First-principles data

compound  symmetry  system  functional  remark  work function [eV]
YScAgCu  P4mm  (110) surface, 7.2 Å film  DFT-r2SCAN  -  3.34
RuTa₈(100) slab  #139  d_slab = 9.7 Å  MS-B86bl  -  3.79
Y6AlTe2  P-62m  (10-10) surface, 14.2 Å film  DFT (LDA)  -  3.31
InNiPdY  -  (110)-cut slab, ~9 Å thick, outermost In replaced by Sn  DFT-r2SCAN  -  3.28
Al₃Pt₂Rh  -  (110)-cut slab, ~8 Å thick, outermost Al replaced by Cu  DFT-r2SCAN  -  4.78
NiCoRhIr(11-20) slab  #160  d_slab = 3.9 Å  DFT-r2SCAN  doubtful  4.55
ZrHf₂C₂N(11-20) slab  #164  d_slab = 4.9 Å  DFT-HSE06  -  3.39
AgNi₂Si(110) slab  #123  d_slab = 9.7 Å  DFT-HSE06  -  4.59
AlCu₅(10-10) slab  #189  d_slab = 7.6 Å  DFT-r2SCAN  -  4.55
CuIr₂Nb  -  (100)-cut slab, ~8 Å slab cut parallel to {110} of the tetragonal parent structure, with Ag occupying the outermost Cu sites  TM  -  4.66
ScCaSe₂(100) slab  #129  d_slab = 6.0 Å  DFT-r2SCAN  -  2.87
PtCo₅Mn₆(001) slab  #71  d_slab = 6.1 Å  DFT-PBEsol  -  4.70
Gd2AgZn  P4/mmm  (110) surface, 10.1 Å film  DFT-HSE06  -  3.22
PdPt₂Si₄(11-20) slab  #166  d_slab = 9.6 Å  DFT-r2SCAN  -  4.83
Rh₂Mg₂Sr(100) slab  #127  d_slab = 3.9 Å  DFT-PBEsol  -  3.09
HoNi2Ge2  I4/mmm  (100) surface, 4.0 Å film  DFT-PBEsol  not the ground state  4.21
Ta7Nb  I4/mmm  (100) surface, 11.6 Å film  DFT-r2SCAN  -  4.83
BaAg4Sb2  P42/mnm  (100) surface, 12.7 Å film  r2SCAN+SOC  -  4.21
PdRh(0001) slab  #164  d_slab = 8.9 Å  DFT (LDA)  -  5.41
hexagonal ditungsten trinitride  -  2D form, 2 ML  rVV10  -  7.08
Zn₃AuIr₂(110) slab  #123  d_slab = 8.7 Å  DFT-PBEsol  -  5.08
ScZrZn3  Cmcm  (010) surface, 12.7 Å film  SG4  -  3.06
BaRhCu2  R3m  (11-20) surface, 6.4 Å film  DFT-PBEsol  -  3.25
Nb₈Ta(100) slab  #139  d_slab = 4.9 Å  DFT-HSE06  -  3.55
Zn₄Ag₃Pt(110) slab  #123  d_slab = 4.1 Å  DFT-r2SCAN  doubtful  4.44
Bi₂Sn₂Au₃(110) slab  #12  d_slab = 8.1 Å  DFT-r2SCAN  -  4.11
Mo₄WSi₃(101) slab  #140  d_slab = 4.4 Å  r2SCAN+SOC  -  4.51
VTa₂C₂(11-20) slab  #166  d_slab = 7.7 Å  DFT-HSE06  -  3.32
Sn₂In₆Mg(10-10) slab  #164  d_slab = 9.0 Å  DFT (LDA)  -  4.10
NiRuMo  -  (010)-cut slab, about 8 Å thick, orientation given in the ordered crystal's axes, with iridium in place of the outermost nickel  DFT (LDA)  -  5.07
Pt₄MoW  -  (110)-cut slab, ~8 Å thick, outermost Mo replaced by V  DFT-PBEsol  -  5.09
Ni₄Pt₄Co(100) slab  #139  d_slab = 4.0 Å  HISS  doubtful  4.56